Simulation summary

Calculations on a monoclinic WP2(110) slab (film 11.6 angstroms in thickness) with LDA yield a workfunction of 5.0 eV. Calculations on a NiPtGeSi(100) slab (#31) (film 5.2 angstroms in thickness) with PBEsol yield a workfunction of 4.6 eV. With PW91, we obtain for a Ti4SiPd(11-20) slab (#187) (film 4.5 angstroms in thickness) a workfunction of 3.5 eV. With rev-vdW-DF2, we obtain for the (0001) surface of TaGe2 (P6222) (9.0 Å film) a workfunction of 4.6 eV. With PBEsol, we obtain for a (010) thin film of Al3Zn2 (approximately 14 Å thick, {110} in cubic notation, with gallium replacing the outermost aluminum) a workfunction of 4.2 eV. Calculations on a Fe2LaGe2(100) slab (#139) (film 8.2 angstroms in thickness) with optB88-vdW (remark: doubtful) yield a workfunction of 4.3 eV. Calculations on a two-dimensional (2D) nanosheet of Zr2W2S6TeSe with PBEsol (remark: doubtful) yield a workfunction of 5.5 eV. With PBEsol, we obtain for an epsilon-FeSi(001) slab (#198) (film 6.6 angstroms in thickness) (remark: doubtful) a workfunction of 4.7 eV. With rSCAN, we obtain for a two-dimensional (2D) nanosheet of WNbS2Te2 (remark: doubtful) a workfunction of 5.0 eV. With PBEsol, we obtain for a (110) thin film of AgLi (~13 Å thick) a workfunction of 3.5 eV. With PW91, we obtain for a two-dimensional (2D) nanosheet of NbS2 a workfunction of 5.3 eV. With RPBE, we obtain for a beta-Sn(110) slab (film 12.4 angstroms in thickness) a workfunction of 4.3 eV. Experimentally, Sn (β (white), I41/amd) has a work function of 4.42 eV (photoelectric).